DFT results

Formula  Symmetry  Theory  Crystal density [g/cm3]  ΔE vs. competing phases [meV atom⁻¹]  Cohesive energy of the solid [eV per atom]  DOS at EF [per eV per atom]
NbW7  No. 123  r2SCAN  17.80  1  7.82  0.32